Simulation summary

- Sc$_{2}$N in R$\bar{3}$m: r2SCAN+D3(BJ) average volume per atom 15.8 Å³/atom
- TaOsFeZn in Imm2: HSE06 (remark: doubtful) average volume per atom 14.8 Å³/atom